{"compound": "intermetallic Mg3Au2In", "space_group": "Pmc21, no. 26", "method": "DFT (PBEsol)", "remark": "without LO-TO splitting", "top zone-centre optical mode [cm⁻¹]": 270}
{"compound": "strontium zinc gallium germanide Sr2ZnGa4Ge3", "space_group": "P-4m2, no. 115", "system": "v_Ge^{0} (4-fold site), 40 atoms/cell", "method": "HSEsol", "density of states within about 0.4 eV of the Fermi energy [states/eV per atom]": 0.247}
{"compound": "magnesium iron phosphide Mg2Fe3P", "space_group": "R-3m, no. 166", "system": "v_P^{0}, 24 atoms/cell", "method": "hybrid DFT (HSE06)", "remark": "not the ground state; doubtful: the run may have ended in a false, metastable or unconverged electronic or spin state", "density of states within about 0.4 eV of the Fermi energy [states/eV per atom]": 0.398, "spin polarization near EF [%]": -30.98}
{"compound": "La5P4S", "space_group": "C2/m, no. 12", "system": "B_P (site 1 of 2), site fraction 1/12", "method": "DFT (PBEsol)", "energy of substitution [eV]": 4.4}
{"compound": "intermetallic TiRh8", "space_group": "I4/mmm, no. 139", "method": "DFT (PBEsol)", "wavenumber of the lowest-lying optical phonon at the Brillouin zone centre (negative if imaginary) [cm⁻¹]": 141.9}
{"compound": "Mg3Zn5O8", "space_group": "Pm", "system": "neutral O vacancy (site 4 of 8), 32-atom cell, from the pure elements", "method": "DFT (r2SCAN)", "formation energy [eV]": 4.3}
{"compound": "Mg3ZnO4", "space_group": "Pm", "method": "rigid-ion Morse (force field)", "excess enthalpy over a mechanical mixture of R3m ZnO and R3m MgO [meV/atom]": -0.026}
{"compound": "pyrite platinum pernitride", "system": "vanadium incorporated on the Pt sublattice, site fraction 1/8", "method": "hybrid DFT (HSE06)", "calculated largest energy gap near the Fermi level [eV]": 0.670, "calculated HOMO-LUMO energy gap ΔEHL [eV]": 0.000, "maximum local spin moment [μ_B]": 1.384}
{"compound": "IrRhP4", "space_group": "Pc", "method": "DFT (LDA)", "E_onset (α = 10 μm⁻¹) [eV]": 1.534, "R(589 nm) [%]": 46.28, "refractive index at 589 nm": 4.991, "optical extinction coefficient at a wavelength of 589 nm": 1.127, "refractive index at 193 nm": 1.944, "optical extinction coefficient at a wavelength of 193 nm": 2.517}
{"compound": "titanium chromium nitride TiCrN2", "space_group": "P-3m1, no. 164", "system": "In_Cr (site 2 of 2), site fraction 1/12", "method": "OFR2", "remark": "not the ground state", "density of states within about 0.4 eV of the Fermi energy [states/eV per atom]": 0.328, "spin polarization near EF [%]": 3.88, "total magnetic moment per cell [μ_B]": 28.97, "maximum local spin moment [μ_B]": 2.814}
{"compound": "magnesium manganese nitride Mg3MnN3", "space_group": "Cmcm, no. 63", "system": "v_Mn^{0}, 28 atoms/cell", "method": "DFT (PBEsol)", "total magnetic moment per cell [μ_B]": 1, "maximum local spin moment [μ_B]": 0.769}
{"compound": "copper(I) dicyanamide", "space_group": "Cmcm, no. 63", "system": "Fe_Cu, site fraction 1/6", "method": "r2SCAN+D3(BJ)", "cell parameter a [Å]": 3.375, "unit cell dimension b [Å]": 5.741, "cell parameter along the c axis [Å]": 15.50, "avg. dopant–NN distance (2 neighbors) [Å]": 1.889, "per-atom volume change ΔV/V0 [%]": -1.364}
{"compound": "tantalum tetratelluride", "space_group": "C2/c, no. 15", "system": "Rh_Ta, site fraction 1/6", "method": "DFT (PBEsol)", "cell parameter a [Å]": 9.282, "unit cell dimension b [Å]": 9.191, "cell parameter along the c axis [Å]": 6.801, "avg. dopant–NN distance (8 neighbors) [Å]": 2.794, "per-atom volume change ΔV/V0 [%]": 0.620}
{"compound": "scandium hafnium boride Sc2HfB6", "space_group": "P6/mmm, no. 191", "method": "WC", "density of states within about 0.2 eV of the Fermi energy [states/eV per atom]": 0.251}
{"compound": "intermetallic Mg2AgGa8", "space_group": "Cmmm, no. 65", "method": "r2SCAN+D3(BJ)", "density of states within about 0.4 eV of the Fermi energy [states/eV per atom]": 0.330}
{"compound": "intermetallic CaNi2In2", "space_group": "I4/mmm, no. 139", "system": "(100) surface plane, d_slab = 6.5 Å", "method": "hybrid DFT (HSE06)", "electron work function [eV]": 4.0}